| Formula | Symmetry | Case | Theory | Remark | Result |
|---|---|---|---|---|---|
| GaCuSi | F4̄3m, no. 216 | - | revPBE | doubtful | density of states within about 0.4 eV of the Fermi energy 0.271 states/eV per atom |
| Ti3Ta3Al2C4 | P-3m1 | - | r²SCAN | - | density of states within about 0.4 eV of the Fermi energy 0.299 states/eV per atom |
| Al₂Ga₄N₃As₃ | P3m1, no. 156 | - | PBEsol | - | density of states within about 0.4 eV of the Fermi energy 0.085 states/eV per atom |
| Cr₄Nb₄CN₃ | Amm2, no. 38 | shear strain of +4.5% between the [100] and [010] directions | PBEsol | - | density of states within about 0.4 eV of the Fermi energy 0.418 states/eV per atom; energy difference ΔE with respect to the unstrained lattice 20.72 meV atom⁻¹; shear stress σs 13.28 GPa |
| Al₁₁Ta₂Ti₃ | P4mm, no. 99 | - | PBEsol | - | density of states within about 0.4 eV of the Fermi energy 0.405 states/eV per atom |
| NiCoFeMn | Pmm2, no. 25 | - | RPBE | - | density of states within about 0.4 eV of the Fermi energy 1.185 states/eV per atom; largest atomic spin magnetic moment 2.524 μB |
| ordered W₀.₇₅Mo₀.₂₅Te₂ | Pm, no. 6 | shear strain of +2.25% between the [001] and [100] directions | PBE+D3(BJ) | - | density of states within about 0.4 eV of the Fermi energy 0.318 states/eV per atom; energy difference ΔE with respect to the unstrained lattice 0.498 meV atom⁻¹; shear stress σs -0.076 GPa |
| Co₂Ir | I4/mcm, no. 140 | - | PBE | - | density of states within about 0.4 eV of the Fermi energy 1.387 states/eV per atom; spin polarization ratio near the Fermi energy -36.85 %; largest atomic spin magnetic moment 1.731 μB |